According to r²SCAN+D3(BJ), LaIrH6 (R-3m) (+2.4% biaxial strain in the (11-20) plane) has a computed E_gap of 2.78 eV.
At the DFT-PBEsol level, MgPtZn (Pm) shows a mean radius of the first coordination shell around the platinum site of 2.773 angstrom.
According to PET-OMat-S (machine-learned potential), B3N2P (I-4m2) (at 10 GPa) has a lattice thermal conductivity at 300 K, averaged over x, y and z of 216.1 W m-1 K-1, a basal-plane (⊥ c) lattice thermal conductivity at T = 300 K of 250.8 W m-1 K-1 and a mean κ_lat of the monoisotopic crystal at T = 300 K of 239.5 W m-1 K-1.
At the DFT-HSE06 level, Rb2MgSiSe4 (I-42m) shows an average volume per atom of 29.3 Å3/atom.
According to DFT-r2SCAN, Lu3SeP2 (Immm) has a softest optical mode frequency at q = 0 (negative if unstable) of 82.68 cm⁻¹.
According to DFT-HSE06, Pd2InSn (P4/mmm) (lattice fixed to that of Pd2InAl) has an average DOS within approximately ±0.2 eV of the Fermi level of 0.224 states/eV per atom.
According to DFT (LDA), InAl3P3As (Pmm2) (+0.75% equibiaxial strain in (001)) has a strain energy of 0.887 meV per atom and an average in-plane normal stress (+ tensile, − compressive) of 0.866 GPa.
At the DFT-HSE06 level, MgTaZn2 (Fm-3m) shows a bulk modulus B of 103 GPa.
At the PET-OMat-S (machine-learned potential) level, Mg3HgTe4 (P-43m) ([001] axis strained uniaxially by -1.5%) shows a strain energy of 0.340 meV per atom and a uniaxial stress (tension positive) of -0.226 GPa.
At the rev-vdW-DF2 level, Re2MoS5Te (Cm) shows an average DOS within approximately ±0.4 eV of the Fermi level of 0.519 states/eV per atom.
At the SevenNet-l3i5 (machine-learned potential) level, LiY2RuO6 (P21/c) (remark: not the ground state) shows a softest optical mode frequency at q = 0 (negative if unstable) of 77.01 cm⁻¹.
According to DFT-r2SCAN, RuCo2Ni2 (R-3m) (-0.8% equibiaxial strain in (0001)) has an average DOS within approximately ±0.2 eV of the Fermi level of 1.030 states/eV per atom, a spin polarisation of the electronic states near the Fermi level of -35.31 %, a largest single-site spin moment (m_max) of 1.942 μ_B, a strain energy of 2.335 meV per atom and an average in-plane normal stress (+ tensile, − compressive) of -4.359 GPa.
According to DFT (LDA), LiAuP2 (C2/m) (remark: doubtful: it includes the strain energy of another functional's geometry) has a formation energy of -0.31 eV/atom.
At the N12 level, LiAgSc2Se3Te (P1) shows a computed E_gap of 1.64 eV.
According to DFT-PBEsol, tin carbide (SnC) (P42/mnm) (uniaxial [001] strain of +1%, laterally clamped) (remark: doubtful) has a static relative permittivity of 13.3.
At the DFT-r2SCAN level, Sc2Cu2C (R-3m) shows a ρ × λ parallel to the c axis of 19.68 10⁻¹⁶ Ω m².